DFT results

BeP (space group No. 12) was studied in DFT-r2SCAN, where its average Be-site bond length (8 nearest neighbors) equals 2.460 angstrom.